Calculated properties

4H-SiC (space group P63mc), Pb on C's site, site 2b at 1/3 2/3 0.44
functional: r2SCAN with HSE06 band edges
transition level above valence band (+3/+2): 0.45 eV
transition level below conduction band (+3/+2): 2.69 eV
transition level above valence band (+2/+1): 0.76 eV
transition level below conduction band (+2/+1): 2.38 eV
transition level above valence band (+1/0): 1.28 eV
transition level below conduction band (+1/0): 1.86 eV

karrooite (MgTi₂O₅), magnesium monovacancy, optimal growth conditions for forming the defect
functional: r2SCAN with HSE06 band edges
formation energy with Fermi level at valence band top (charge +3): -0.05 eV
formation energy with Fermi level at valence band top (charge +2): 0.92 eV
formation energy with Fermi level at valence band top (charge +1): 2.11 eV
formation energy with Fermi level at valence band top (charge -2): 6.80 eV